crystal	system	functional	remark	Arrhenius activation energy of the reaction from the adsorbed state (250 °C) [eV]	log10 of the rate constant of the reaction from the adsorbed state in s⁻¹ (250 °C)	log10 of the reverse rate constant in s⁻¹ (250 °C)	log10 of the reaction probability per collision (250 °C)
non-crystalline SiO$_2$ with 4.1 surface OH groups per square nanometer	reaction O-H* + TiCl4 → O-TiCl3* + HCl at a full inhibitor layer of acetic acid (bound by AcOH + OH* → C2H3O2* + H2O; 3.4 per nm²), cell footprint 1.45 nm², gas pressure set to 10 Pa	transition-state theory on optB88-vdW//r²SCAN+rVV10	not checked against measurements; one patch of a glass that a learned potential made; the slab has a lower form; with estimated vibrations	1.41	-0.5	6.9	-9.8